Formula	Symmetry	Method	Specific surface energy [J/m²]
(10$\bar{1}$0)-oriented N3 Si1 Ti4 surface	#194	r2SCAN	1.6
(0001)-oriented Ba3 Ge2 Pb4 surface	#164	r2SCAN	0.6